First-principles data

Compound  Space group  Functional  Result
Sr2AgF6  Cmce  DFT-r2SCAN  ΔHf -3.3 eV/atom
CdAs2  I4_122  r2SCAN and r2SCAN+rVV10  largest linear electro-optic coefficient 0.41 pm/V; (n³r)_max 18.9 pm/V; largest electro-optic n³r normalised to the permittivity along the field 1.09 pm/V
BiCrTeO6  P-31c  r2SCAN+U  frequency of the highest phonon mode 713 cm⁻¹; average phonon frequency 373 cm⁻¹; first-moment Debye temperature 715 K; largest phonon band gap 53 cm⁻¹; zero-point energy (ZPE) 69.3 meV/atom; isochoric specific heat capacity (298 K) 0.346 kJ/(kg K)
Ag2GaBO4  I-4  DFT-r2SCAN  static relative permittivity 11